Computed values

Task: estimate the HLE16 result for CuAsO2 (space group C2).
Answer: m_h* (harmonic average over directions) 1.254 m_e

Q: What does r2SCAN+D3(BJ) give for a two-dimensional structure of monoclinic Ga5In3Se4S4 (space group Pm) (2 layers)?
A: The m_h* (harmonic average over directions) is 5.723 m_e.

Q: What does r2SCAN+D3(BJ)-ATM give for monoclinic Ca2LaTaO6 (calcium lanthanum tantalum oxide) (space group C2/m)?
A: The m_h* (harmonic average over directions) is 2.255 m_e.

Q: What does mTASK give for monoclinic BeZnTe2 (beryllium zinc telluride) (space group Cm)?
A: The m_h* (harmonic average over directions) is 0.294 m_e.

Q: What does rMS-RPBEl give for monoclinic Ag3ScP2O8 (space group C2/m) (remark: doubtful)?
A: The m_h* (harmonic average over directions) is 4.808 m_e.

Task: estimate the rVV10 result for a two-dimensional structure of monoclinic Hf2SSe3 (space group P21/m) (2 layers).
Answer: m_h* (harmonic average over directions) 0.196 m_e

Task: estimate the PBEsol result for tetragonal TlCdZnAgS4 (space group I-4) (remark: doubtful: the gap is so narrow that the bands may be inverted).
Answer: m_h* (harmonic average over directions) 0.133 m_e

Q: What does PBEsol give for rhombohedral Sb4SiSe7S (space group R3m)?
A: The m_h* (harmonic average over directions) is 0.512 m_e, the Voigt–Reuss–Hill shear modulus is 6.80 GPa, the aggregate Young's modulus Y (VRH) is 19.18 GPa, the frequency of the highest optical mode at Γ in the computed cell is 464.4 1/cm, the optical transition energy (median) is 3.012 eV and the mixing energy relative to Sb4SiSe8 and Sb4SiS8 in the F-43m structure is -5.125 meV atom⁻¹.

Task: estimate the MS-B86bl result for a sheet of W2S2SeTe (space group Cm) (2 layers).
Answer: m_h* (harmonic average over directions) 2.290 m_e

Q: What does LDA give for trigonal SrMg5P4 (strontium magnesium phosphide) (space group P-3m1)?
A: The m_h* (harmonic average over directions) is 0.300 m_e.

Task: estimate the optB88-vdW result for monoclinic Cu3Al2InSe6 (copper aluminum indium selenide) (space group C2).
Answer: m_h* (harmonic average over directions) 0.359 m_e and mixing energy relative to CuAlSe2 and CuInSe2 in the P-4m2 structure -8.494 meV atom⁻¹

Task: estimate the LDA result for monoclinic Al2PAs (space group P21/m).
Answer: m_h* (harmonic average over directions) 0.256 m_e